## SF6/CoSi2(111), clean surface, Si-Co-Si trilayer termination, molecular adsorption, coverage 0.91 nm⁻²
r²SCAN+rVV10 results
remark: at best metastable, as a reacted form is lower in r2SCAN+rVV10
substrate deformation energy E_def,sub: 0.00 eV
distortion energy of the adsorbate, E_dist,ads: 0.00 eV
ΔE_int of the deformed adsorbate and slab: -0.22 eV
nonlocal vdW term of the adsorption energy: -0.18 eV

## PH3 adsorbed on Si(111), with one Cl on each top Si atom, coverage 0.87 per nm², intact
r²SCAN+rVV10 results
substrate deformation energy E_def,sub: 0.00 eV
distortion energy of the adsorbate, E_dist,ads: 0.00 eV
ΔE_int of the deformed adsorbate and slab: -0.14 eV
nonlocal vdW term of the adsorption energy: -0.09 eV
ΔE_ZPE on adsorption: 0.02 eV
highest adsorbate harmonic frequency: 2401 cm⁻¹

## CO2 on a-Al2O3 with 7.2 F per nm², molecular adsorption, coverage 0.90 nm⁻²
r²SCAN+rVV10 results
remark: one small patch, and a learned potential made the glass; the surface is metastable, as it has a lower form
substrate deformation energy E_def,sub: 0.16 eV
distortion energy of the adsorbate, E_dist,ads: 0.03 eV
ΔE_int of the deformed adsorbate and slab: -0.77 eV
nonlocal vdW term of the adsorption energy: -0.12 eV
ΔE_ZPE on adsorption: 0.03 eV
highest adsorbate harmonic frequency: 2429 cm⁻¹

## AlMe3 adsorbed on fluorinated β-Ga2O3(010), with 2.9 terminal F and 8.7 bridging F per nm², molecular adsorption, coverage 0.73 nm⁻²
r²SCAN+rVV10 results
remark: partly dissociated, with a bond stretched by over 18%; the surface is metastable, as it has a lower form; at best metastable, as a reacted form is lower in r2SCAN+rVV10
substrate deformation energy E_def,sub: 1.57 eV
distortion energy of the adsorbate, E_dist,ads: 2.43 eV
ΔE_int of the deformed adsorbate and slab: -6.13 eV
nonlocal vdW term of the adsorption energy: -0.38 eV

## AlMe2Cl adsorbed on chlorinated monoclinic HfO2(-111), with 2.3 terminal Cl and 6.9 bridging Cl per nm², coverage 0.76 per nm², intact
r²SCAN+rVV10 results
substrate deformation energy E_def,sub: 0.11 eV
distortion energy of the adsorbate, E_dist,ads: 0.19 eV
ΔE_int of the deformed adsorbate and slab: -1.09 eV
nonlocal vdW term of the adsorption energy: -0.31 eV

## PCl3 on Ir(111) precovered with 0.25 ML O in fcc sites, (2×2) cell, molecular adsorption, coverage 0.98 nm⁻²
r²SCAN+rVV10 results
remark: at best metastable, as a reacted form is lower in r2SCAN+rVV10
substrate deformation energy E_def,sub: 0.32 eV
distortion energy of the adsorbate, E_dist,ads: 0.01 eV
ΔE_int of the deformed adsorbate and slab: -2.66 eV
nonlocal vdW term of the adsorption energy: -0.57 eV
ΔE_ZPE on adsorption: 0.05 eV
highest adsorbate harmonic frequency: 528 cm⁻¹

## HfCl4 adsorbed on α-cristobalite SiO2(101) with 4.9 Si-H per nm², coverage 0.61 per nm², intact
r²SCAN+rVV10 results
substrate deformation energy E_def,sub: 0.00 eV
distortion energy of the adsorbate, E_dist,ads: 0.02 eV
ΔE_int of the deformed adsorbate and slab: -0.41 eV
nonlocal vdW term of the adsorption energy: -0.28 eV
ΔE_ZPE on adsorption: 0.01 eV
highest adsorbate harmonic frequency: 397 cm⁻¹

## SiMe2Cl2 adsorbed on a free monolayer of MoS2, molecular adsorption, coverage 0.72 nm⁻²
r²SCAN+rVV10 results
substrate deformation energy E_def,sub: 0.00 eV
distortion energy of the adsorbate, E_dist,ads: 0.00 eV
ΔE_int of the deformed adsorbate and slab: -0.38 eV
nonlocal vdW term of the adsorption energy: -0.30 eV

## AlMe2Cl on clean In0.5Ga0.5As(110), molecular adsorption, coverage 0.69 nm⁻²
r²SCAN+rVV10 results
remark: the alloy is an ordered stand-in
substrate deformation energy E_def,sub: 0.28 eV
distortion energy of the adsorbate, E_dist,ads: 0.71 eV
ΔE_int of the deformed adsorbate and slab: -2.67 eV
nonlocal vdW term of the adsorption energy: -0.35 eV

## PF5 on the bare copper (111) surface, molecular adsorption, coverage 1.14 nm⁻²
r²SCAN+rVV10 results
substrate deformation energy E_def,sub: 0.00 eV
distortion energy of the adsorbate, E_dist,ads: 0.00 eV
ΔE_int of the deformed adsorbate and slab: -0.27 eV
nonlocal vdW term of the adsorption energy: -0.21 eV
ΔE_ZPE on adsorption: 0.00 eV
highest adsorbate harmonic frequency: 1002 cm⁻¹

## HfCl4 adsorbed on bare tetragonal SrTiO3(001), SrO-ended, coverage 0.83 per nm², intact
r²SCAN+rVV10 results
remark: the real surface's reconstruction is left out; a bond of the surface opens
substrate deformation energy E_def,sub: 1.52 eV
distortion energy of the adsorbate, E_dist,ads: 2.73 eV
ΔE_int of the deformed adsorbate and slab: -8.82 eV
nonlocal vdW term of the adsorption energy: -0.42 eV
ΔE_ZPE on adsorption: 0.03 eV
highest adsorbate harmonic frequency: 315 cm⁻¹

## Si(nPr)Cl3 adsorbed on bare Cu2O(111), molecular adsorption, coverage 0.81 nm⁻²
r²SCAN+rVV10 results
remark: at best metastable, as a reacted form is lower in r2SCAN+rVV10
substrate deformation energy E_def,sub: 0.22 eV
distortion energy of the adsorbate, E_dist,ads: 0.08 eV
ΔE_int of the deformed adsorbate and slab: -1.39 eV
nonlocal vdW term of the adsorption energy: -0.52 eV

## SiH2(NMe2)2 adsorbed on bare W(110), coverage 0.88 per nm², intact
r²SCAN+rVV10 results
substrate deformation energy E_def,sub: 0.35 eV
distortion energy of the adsorbate, E_dist,ads: 2.00 eV
ΔE_int of the deformed adsorbate and slab: -6.32 eV
nonlocal vdW term of the adsorption energy: -0.85 eV

## EtNH2 adsorbed on β-Si3N4(0001) with 6.0 NH2 and 6.0 NH per nm², molecular adsorption, coverage 0.67 nm⁻²
r²SCAN+rVV10 results
substrate deformation energy E_def,sub: 0.01 eV
distortion energy of the adsorbate, E_dist,ads: 0.00 eV
ΔE_int of the deformed adsorbate and slab: -0.41 eV
nonlocal vdW term of the adsorption energy: -0.19 eV

## Ti(NMe2)4 adsorbed on bare bixbyite Y2O3(111), coverage 0.52 per nm², intact
r²SCAN+rVV10 results
substrate deformation energy E_def,sub: 0.99 eV
distortion energy of the adsorbate, E_dist,ads: 2.89 eV
ΔE_int of the deformed adsorbate and slab: -6.61 eV
nonlocal vdW term of the adsorption energy: -0.95 eV

## Si(OEt)4 adsorbed on Ge(100)-(2×1), with one Cl on each dimer atom, molecular adsorption, coverage 0.78 nm⁻²
r²SCAN+rVV10 results
substrate deformation energy E_def,sub: 0.00 eV
distortion energy of the adsorbate, E_dist,ads: 0.03 eV
ΔE_int of the deformed adsorbate and slab: -0.60 eV
nonlocal vdW term of the adsorption energy: -0.41 eV

## θ-TaN(0001) with a full layer of NH in the next N sites and adsorbed AlCl3, molecular adsorption, coverage 1.12 nm⁻²
r²SCAN+rVV10 results
remark: an idealized termination; a bond of the surface opens
substrate deformation energy E_def,sub: 1.50 eV
distortion energy of the adsorbate, E_dist,ads: 1.48 eV
ΔE_int of the deformed adsorbate and slab: -5.04 eV
nonlocal vdW term of the adsorption energy: -0.48 eV
ΔE_ZPE on adsorption: 0.03 eV
highest adsorbate harmonic frequency: 461 cm⁻¹

## SiH2(NMe2)2 adsorbed on hydroxylated anatase TiO2(001), with 4.7 terminal OH per nm², molecular adsorption, coverage 0.78 nm⁻²
r²SCAN+rVV10 results
remark: the real surface's reconstruction is left out
substrate deformation energy E_def,sub: 1.76 eV
distortion energy of the adsorbate, E_dist,ads: 2.78 eV
ΔE_int of the deformed adsorbate and slab: -6.03 eV
nonlocal vdW term of the adsorption energy: -0.76 eV

## atomic F adsorbed on bare diamond(100), with symmetric dimers (2×1), coverage 0.99 per nm²
r²SCAN+rVV10 results
substrate deformation energy E_def,sub: 0.76 eV
ΔE_int of the deformed adsorbate and slab: -5.42 eV
nonlocal vdW term of the adsorption energy: -0.09 eV
ΔE_ZPE on adsorption: 0.08 eV
highest adsorbate harmonic frequency: 1146 cm⁻¹

## CH3(ads) on TiN(111) with NH termination, one NH on every next nitrogen lattice site, molecular adsorption, coverage 1.08 nm⁻²
r²SCAN+rVV10 results
remark: an idealized termination; at best metastable, as a reacted form is lower in r2SCAN+rVV10; a bond of the surface opens
substrate deformation energy E_def,sub: 1.37 eV
distortion energy of the adsorbate, E_dist,ads: 0.44 eV
ΔE_int of the deformed adsorbate and slab: -3.11 eV
nonlocal vdW term of the adsorption energy: -0.18 eV
ΔE_ZPE on adsorption: 0.23 eV
highest adsorbate harmonic frequency: 2967 cm⁻¹

## HCOOH on unpassivated C54-TiSi2(001), molecular adsorption, coverage 0.64 nm⁻²
r²SCAN+rVV10 results
remark: the thin slab distorts; the surface is metastable, as it has a lower form
substrate deformation energy E_def,sub: 0.19 eV
distortion energy of the adsorbate, E_dist,ads: 3.47 eV
ΔE_int of the deformed adsorbate and slab: -5.92 eV
nonlocal vdW term of the adsorption energy: -0.27 eV
ΔE_ZPE on adsorption: 0.03 eV
highest adsorbate harmonic frequency: 3695 cm⁻¹

## SiHCl3/NiAl(110), clean surface, molecular adsorption, coverage 1.08 nm⁻²
r²SCAN+rVV10 results
remark: at best metastable, as a reacted form is lower in r2SCAN+rVV10
substrate deformation energy E_def,sub: 0.00 eV
distortion energy of the adsorbate, E_dist,ads: 0.00 eV
ΔE_int of the deformed adsorbate and slab: -0.35 eV
nonlocal vdW term of the adsorption energy: -0.27 eV
ΔE_ZPE on adsorption: 0.01 eV
highest adsorbate harmonic frequency: 2298 cm⁻¹

## AlMe2Cl adsorbed on bare bixbyite In2O3(111), molecular adsorption, coverage 0.56 nm⁻²
r²SCAN+rVV10 results
substrate deformation energy E_def,sub: 0.44 eV
distortion energy of the adsorbate, E_dist,ads: 1.07 eV
ΔE_int of the deformed adsorbate and slab: -4.61 eV
nonlocal vdW term of the adsorption energy: -0.39 eV

## N2O on the bare rhodium (111) surface, molecular adsorption, coverage 1.01 nm⁻²
r²SCAN+rVV10 results
remark: at best metastable, as a reacted form is lower in r2SCAN+rVV10
substrate deformation energy E_def,sub: 0.17 eV
distortion energy of the adsorbate, E_dist,ads: 3.42 eV
ΔE_int of the deformed adsorbate and slab: -4.31 eV
nonlocal vdW term of the adsorption energy: -0.26 eV
ΔE_ZPE on adsorption: -0.01 eV
highest adsorbate harmonic frequency: 1508 cm⁻¹

## ClF3 adsorbed on 4H-SiC(0001), with one H on each top Si atom, coverage 1.02 per nm², intact
r²SCAN+rVV10 results
remark: at best metastable, as a reacted form is lower in r2SCAN+rVV10
substrate deformation energy E_def,sub: 0.01 eV
distortion energy of the adsorbate, E_dist,ads: 0.01 eV
ΔE_int of the deformed adsorbate and slab: -0.27 eV
nonlocal vdW term of the adsorption energy: -0.15 eV
ΔE_ZPE on adsorption: 0.01 eV
highest adsorbate harmonic frequency: 693 cm⁻¹

## Mo(NtBu)2(NMe2)2 adsorbed on bare Co(0001), molecular adsorption, coverage 0.68 nm⁻²
r²SCAN+rVV10 results
remark: partly dissociated, with a bond stretched by over 18%
substrate deformation energy E_def,sub: 0.82 eV
distortion energy of the adsorbate, E_dist,ads: 5.62 eV
ΔE_int of the deformed adsorbate and slab: -9.25 eV
nonlocal vdW term of the adsorption energy: -1.70 eV

## HfCp2Cl2 adsorbed on bare α-MoO3(010), molecular adsorption, coverage 0.77 nm⁻²
r²SCAN+rVV10 results
remark: the gap nearly closes, so it's sensitive to the cell and method
substrate deformation energy E_def,sub: 0.05 eV
distortion energy of the adsorbate, E_dist,ads: 0.02 eV
ΔE_int of the deformed adsorbate and slab: -0.64 eV
nonlocal vdW term of the adsorption energy: -0.48 eV

## Si(OEt)4 adsorbed on Si0.5Ge0.5(100)-(2×1), with one Cl on each dimer atom, coverage 0.82 per nm², intact
r²SCAN+rVV10 results
remark: one random arrangement of the alloy
substrate deformation energy E_def,sub: 0.00 eV
distortion energy of the adsorbate, E_dist,ads: 0.03 eV
ΔE_int of the deformed adsorbate and slab: -0.61 eV
nonlocal vdW term of the adsorption energy: -0.41 eV

## PH3 on clean hexagonal La2O3(0001), molecular adsorption, coverage 0.83 nm⁻²
r²SCAN+rVV10 results
substrate deformation energy E_def,sub: 0.01 eV
distortion energy of the adsorbate, E_dist,ads: 0.01 eV
ΔE_int of the deformed adsorbate and slab: -0.41 eV
nonlocal vdW term of the adsorption energy: -0.14 eV
ΔE_ZPE on adsorption: 0.05 eV
highest adsorbate harmonic frequency: 2427 cm⁻¹

## CHF3/hydroxylated m-ZrO2(-111), bridging OH density 4.5 nm⁻², molecular adsorption, coverage 0.75 nm⁻²
r²SCAN+rVV10 results
substrate deformation energy E_def,sub: 0.03 eV
distortion energy of the adsorbate, E_dist,ads: 0.03 eV
ΔE_int of the deformed adsorbate and slab: -0.68 eV
nonlocal vdW term of the adsorption energy: -0.22 eV
ΔE_ZPE on adsorption: 0.02 eV
highest adsorbate harmonic frequency: 3166 cm⁻¹

## Si2Cl6/H(1 ML, fcc)/Ru(0001), molecular adsorption, coverage 0.99 nm⁻²
r²SCAN+rVV10 results
substrate deformation energy E_def,sub: 0.00 eV
distortion energy of the adsorbate, E_dist,ads: 0.07 eV
ΔE_int of the deformed adsorbate and slab: -0.63 eV
nonlocal vdW term of the adsorption energy: -0.54 eV

## AlMe3 adsorbed on AlN(0001), with OH on three in four of the top Al atoms and H2O on the rest, molecular adsorption, coverage 1.00 nm⁻²
r²SCAN+rVV10 results
remark: the slab has an unscreened polarization field; the surface is metastable, as it has a lower form
substrate deformation energy E_def,sub: 0.50 eV
distortion energy of the adsorbate, E_dist,ads: 0.69 eV
ΔE_int of the deformed adsorbate and slab: -2.58 eV
nonlocal vdW term of the adsorption energy: -0.35 eV